Computed values

crystal  system  theory  forming H–I bond length [angstrom]  MBO(H···I) for the bond being formed
transition state of the gas-phase protolysis MoO2I2 + HN(CH3)2 → MoO2(N(CH3)2)I + HI  singlet pathway  ωB97X-D3(BJ)  1.89  0.69